First-principles data

NaCaSb(110) surface in F-43m / r2SCAN+rVV10 / semilocal ionisation energy: 4.32 eV / semilocal electron affinity: 2.44 eV
MgHgO2 in R-3m, (01-12) surface / r2SCAN+rVV10 / semilocal ionisation energy: 6.08 eV / semilocal electron affinity: 3.76 eV